DFT results

formula  symmetry  system  theory  remark  b(⁹¹Zr) (axial hf coupling, A∥ = a + 2b) [MHz]
monoclinic ZrO2  P21/c  Cl on O's site next to interstitial H, charge +1, spin 1/2, on the O site with 3 Zr at a mean 2.09 Å, about C1 symmetry, nucleus: Zr with 6 O at 2.11 to 2.27 Å and 1 Cl at 2.44 Å, with the most spin  HSE06  hardly checked against measurements for such a metal; this charge is never the stable one; the orbital term is left out, and may be large; the isotropic part lacks core polarization  12.9
HfZrO4  Pc  N on O's site next to Sc on Hf's site, polar orthorhombic phase, Hf and Zr in alternate (001) planes, charge +3, spin 1/2, on the O site with 2 Hf and 1 Zr at a mean 2.11 Å, about C1 symmetry, nucleus: Zr with 7 O at 2.09 to 2.31 Å, 3.06 Å from the atom with the most spin  r2SCAN on HSE06 geometries  the isotropic part lacks core polarization; in a test radical the isotropic part was over 25% off the all-electron value  -3.55